DFT results

* Ga3PtMg2 (space group Cmcm): DFT-r2SCAN atomic volume 16.8 A^3/atom
* ZrFeF6 (space group Immm): r2SCAN+U atomic volume 16.9 A^3/atom